SrLa2Mg3 in P4/mmm by r²SCAN → interband ε2 at 3 eV 8.7, interband ε2 at 5 eV 3.4